crystal; case; theory; remark; result
α-cristobalite SiO2(101) with 4.9 single silanols per nm²; "surface O atom (bonded to H and Si, and to Hf of the adsorbate; 0.1 Å above the adsorbate-free surface's top heavy atom) beside the adsorbed product of the step B-O-H* + HfCl4 → B-O-HfCl3* + HCl (earlier: BCl3 binds at O-H and loses Cl as HCl, then H2O replaces the grafted group's Cl with OH, releasing HCl (twice)), coverage 0.61 per nm²"; r2SCAN ΔSCF on r2SCAN+rVV10 geometries; "its lab check passed, but had no case like this; the product may have lower forms"; "O 1s core ionization energy (relative to the vacuum level of the surface with no adsorbate, calibrated using one experimental peak) 539.12 eV; ΔBE(O 1s) vs. the substrate peak 1.15 eV; initial-state contribution to the O 1s core-level shift relative to the substrate peak 1.06 eV; final-state component of the O 1s CLS (referenced to the substrate line) 0.09 eV"
amorphous Al2O3 with 7.2 OH groups/nm²; "surface O atom (bonded to H and 2 Al; donating an H bond to I; 2.4 Å below the adsorbate-free surface's top heavy atom) beside reacted HI (split into I (with no bond to the surface) and H (on O)), 0.90 nm⁻² coverage"; HSE06 ΔSCF on r2SCAN+rVV10 geometries; "its lab check passed, but had no case like this; one small patch, and a learned potential made the glass; the surface is metastable, as it has a lower form; other products may be lower"; "O 1s core ionization energy (relative to the vacuum level of the surface with no adsorbate, calibrated using one experimental peak) 537.96 eV; ΔBE(O 1s) vs. the substrate peak 1.97 eV"
hydroxylated m-HfO2(-111) with terminal and bridging OH coverages of 2.3 and 2.3 nm⁻²; "surface O atom (bonded to Hf, and to Hf of the adsorbate; accepting an H bond from O; level with the adsorbate-free surface's top heavy atom) beside the adsorbed product of the step O-H* + Hf(OtBu)4 → O-Hf(OtBu)3* + tBuOH, 0.76 nm⁻² coverage"; r2SCAN ΔSCF on r2SCAN+rVV10 geometries; "its lab check passed, but had no case like this; the product may have lower forms"; "O 1s core ionization energy (relative to the vacuum level of the surface with no adsorbate, calibrated using one experimental peak) 534.90 eV; ΔBE(O 1s) vs. the substrate peak -0.30 eV; initial-state contribution to the O 1s core-level shift relative to the substrate peak -0.35 eV; final-state component of the O 1s CLS (referenced to the substrate line) 0.05 eV"